DFT results

Within MACE-MPA-0 (machine-learned potential), BrI2Tl3 in P-6m2, #187 is found to have a bulk modulus K of 14 GPa.
Within GGA-PBE, LaPt5 in P6/mmm (remark: doubtful: it includes the strain energy of another functional's geometry) is found to have an E_form of -0.75 eV/atom.